h-boron nitride, complex of a B-on-N antisite and a Mg substitutional on B, at the measured lattice, charge +2, spin 1/2, about Cs symmetry, nucleus: B with 3 N at 1.53 to 1.62 Å, part of the defect and with the most spin / DD-PBE0 on HSE06 geometries (remark: the sign means little, as η is near 1) / quadrupole coupling eQVzz/h of ¹¹B -0.78 MHz
4H-silicon carbide, complex of a B substitutional on Si and a Mg substitutional on Si, 4H polytype, charge +1, spin 1, on the quasi-cubic site of Si and the quasi-cubic site of Si, about C1 symmetry, nucleus: B with 4 C at 1.62 to 1.82 Å, part of the defect, 3.62 Å from the atom with the most spin / r2SCAN on HSE06 geometries / quadrupole coupling eQVzz/h of ¹¹B 2.04 MHz / net spin on the atom (in its Voronoi cell) 0.001 electrons
sinoite (disilicon dinitride oxide), complex of a B substitutional on Si and a C substitutional on N, charge -1, spin 1/2, about C1 symmetry, nucleus: B with 1 O at 1.49 Å, 2 N at 1.60 Å and 1 C at 1.63 Å, part of the defect, 1.63 Å from the atom with the most spin / hybrid DFT (HSE06) / quadrupole coupling eQVzz/h of ¹¹B -1.00 MHz / field-gradient asymmetry η 0.31 / net spin on the atom (in its Voronoi cell) -0.002 electrons / net s spin on the atom (in its PAW sphere) -0.005 electrons / net p spin on the atom (in its PAW sphere) -0.013 electrons